## ordered Sn0.5Ge0.5C [Amm2]
LDA results
remark: doubtful: it includes the strain energy of another functional's geometry
mixing enthalpy with respect to Cmmm GeC and Cmmm SnC: 46.36 meV/atom